## KAg2VO4 (I-42m)
GGA-PBEsol results
electron effective mass: 1.06 mₑ

## Ca2MnBr6 (C2/m)
r2SCAN+rVV10 results
remark: doubtful
electron effective mass: 1.79 mₑ

## HfZrS2Se2 (Pm, #6), ultrathin sheet, 1L
rVV10 results
remark: doubtful
electron effective mass: 0.45 mₑ

## Si2SeS (P1, #1)
r2SCAN+rVV10 results
electron effective mass: 0.34 mₑ